When triclinic Y₄HfZr₂O₁₂ (P-1, #2) is calculated with PBEsol, the enthalpy of formation is -3.7 eV/atom.
When monoclinic Fr₄IrO₄ (C2/m, #12) is calculated with r2SCAN+D3(BJ) (remark: not the ground state), the highest spin magnetic moment among all atomic sites is 1.356 μ_B.
When the (100) tetragonal YCu₂Si₂ surface (I4/mmm, #139) (d_slab = 3.9 Å) is calculated with LDA (remark: doubtful: it includes the strain energy of another functional's geometry), the surface energy per unit area is 1.9 J/m^2.
When the (110) tetragonal Zr₃In₂Al surface (P4/mmm, #123) (d_slab = 8.7 Å) is calculated with r2SCAN, the work function φ is 3.9 eV.
We ran HISS on Sr_{Ca} (8-fold site) in triclinic Ca₃RhZn₃ (P-1, #2) (1 in every 12 substituted) and found that its near-Fermi-level density of states (DOS, window half-width ≈ 0.4 eV) is 0.470 states/eV per atom.
We ran EAM (force field) on the (110) tetragonal AuAg₄ surface (I4/m, #87) (d_slab = 13.6 Å) and found that its surface energy per unit area is 1.1 J/m^2.
When monoclinic Pd₅CuAl₆ (P2/m, #10) is calculated with PBEsol, the near-Fermi-level density of states (DOS, window half-width ≈ 0.4 eV) is 0.270 states/eV per atom.
When rhombohedral ordered NiSi₀.₁₂₅Ge₀.₈₇₅ (R3, #146) is calculated with OFR2, the near-Fermi-level density of states (DOS, window half-width ≈ 0.4 eV) is 0.464 states/eV per atom.